We ran rev-vdW-DF2 on r2SCAN+rVV10 geometries on the reaction Mg-O + NH3 → Mg-NH2 + H-O of one molecule with one Mg-O bond in non-crystalline MgSiO3 (for one 1.91 Å bond chosen for a low-energy transition state, attacked Mg bonded to 5 O, leaving O bonded to 1 Si and 2 Mg at 88° and 170° to that bond) (remark: the same calculation in r2SCAN+rVV10 missed its lab check on reaction energies; a learned potential made the glass; other bonds change too; the search is unsure in glasses with a metal; the attacked bond doesn't fully break) and found that its ΔEr with respect to the isolated gas molecule and the empty glass host (exothermic if < 0) is -0.28 eV.